OH-terminated α-Al₂O₃(0001) with 15.3 bridging OH nm⁻², band of the bend of OH bonded to two Al (the lower in wavenumber of 2 such; 2 modes per cell) at the reacting site before the step O-H* + Hf(OMe)4 → O-Hf(OMe)3* + MeOH, slab model with a cell area of 1.4 nm² by GGA-PBEsol (remark: not checked against measurements; less sure, as it couples to atoms that were held; rough, from few k-points) -> I_IR per cell (in-plane, x + y) 760 km/mol